An Au substitutional on Si in sinoite (disilicon dinitride oxide) (1 in 16) was studied in r2SCAN+rVV10, where its energy of substitution equals 10.59 eV.
HfTi2Te6 (P-31m) was studied in DFT-LDA, where its calculated energy band gap equals 0.00 eV.